DFT-r2SCAN run on W3TiTe6S2, two-dimensional crystal (remark: doubtful: it includes the strain energy of another functional's geometry) finished: E_mix (reference: W2Te3S and Ti2Te3S sheets of the same type) = 25.81 meV atom⁻¹